First-principles data

When the reaction Hf(NMe2)4 → HfC8H24N4(H)* (in which the surface's O-H bond parts, with what it took from the surface in brackets; Hf(NMe2)4 = tetrakis(dimethylamido)hafnium) at a full inhibitor layer of HCOOH (bound by HCOOH + OH* → CHO2* + H2O; 6.7 per nm²), less one molecule per cell, on amorphous HfO₂ surface with an OH density of 6.7 nm⁻² (1.19 nm² periodic slab model) is calculated with optB88-vdW//r²SCAN+rVV10 (remark: not checked against measurements; one patch of a glass that a learned potential made), the reaction energy (from the separated reactants to the adsorbed products) is -1.27 eV. When the reaction [C6H6N]* + WCl5 → Cl* + [C6H6N]WCl4 at a full inhibitor layer of aniline (bound by aniline → C6H6N* + ½ H2; 4.5 per nm²) on clean TiN(100) (at a gas pressure of 10 Pa, in a 1.78 nm² simulation cell) is calculated with transition-state theory on r²SCAN+rVV10 (remark: not checked against measurements; from a constrained structure, not a true saddle; the top may be a constrained point on the way into the layer; with estimated vibrations), the log10 of the reaction probability per collision (400 °C) is -13.6. When bis(cyclopentadienyl)cobalt adsorbed on a full inhibitor layer of acetylacetone (enol) (bound by Hacac → C5H7O2* + ½ H2; 2.5 per nm²) on bare Ru(0001) (1.57 nm² cell) is calculated with transition-state theory on optB88-vdW//r²SCAN+rVV10 (remark: not checked against measurements; with estimated vibrations), the Arrhenius activation energy of molecular desorption (250 °C) is 1.00 eV, the log10 of the rate constant of molecular desorption in s⁻¹ (150 °C) is 4.6, the log10 of the rate constant of molecular desorption in s⁻¹ (250 °C) is 6.9 and the log10 of the rate constant of molecular desorption in s⁻¹ (350 °C) is 8.4. We ran transition-state theory on ωB97M-V//r²SCAN+rVV10 on dimethylamine adsorbed on a full inhibitor layer of (dimethylamino)trimethylsilane (bound by SiMe3(NMe2) + H* → SiC3H9* + C2H7N; 0.7 per nm²) on methylated a-SiO₂ (SiOCH model) with 2.8 Si-CH₃ and 1.4 OH per nm² (1.45 nm² periodic slab model) (remark: r2SCAN+rVV10 missed its lab check on layers' densities and losses; one patch of a glass that a learned potential made; the slab may have a lower form) and found that its log10 of the rate constant of molecular desorption in s⁻¹ (150 °C) is 12.3 and its log10 of the rate constant of molecular desorption in s⁻¹ (250 °C) is 12.9. We ran r²SCAN+rVV10 on the reaction Hf(NMe2)4 → Hf(NMe2)3* + NMe2* (Hf(NMe2)4 = tetrakis(dimethylamido)hafnium) at a full inhibitor layer of aniline (bound by aniline → C6H6N* + ½ H2; 3.7 per nm²) on bare Cu(110) surface (1.08 nm² periodic slab model) (remark: an unconfirmed saddle) and found that its reacting Hf-N distance at the transition state is 3.02 Å and its reacting N-Cu distance at the transition state is 2.12 Å. We ran transition-state theory on r²SCAN+rVV10 on the reaction WOCl4 → WOCl3* + Cl* at a full inhibitor layer of butanethiol (bound by BuSH → C4H9S* + ½ H2; 6.1 per nm²) on bare W(110) surface (at a gas pressure of 10 Pa, in a 1.48 nm² simulation cell) (remark: not checked against measurements; from a constrained structure, not a true saddle; the adsorbed precursor is ionized, so this holds only at about one per cell; the inhibitors move aside, over an unknown barrier; the top may be a constrained point on the way into the layer; the top of the way in, as none of the reaction's own was located; with estimated vibrations) and found that its log10 of the net rate per site in s⁻¹, ignoring competing reactions (250 °C) is -20.9, its log10 of the net rate per site in s⁻¹, ignoring competing reactions (400 °C) is -16.4 and its log10 of the net rate per site in s⁻¹, ignoring competing reactions (550 °C) is -13.5.